When a sheet of MoS2 (two layers, parallel, S over S) is calculated with PBE+D3(BJ), the electron affinity is 4.2 eV.
We ran HSE06@PBE on a 2D sheet of BiSbSeTe₂ (remark: doubtful) and found that its electron affinity is 4.5 eV.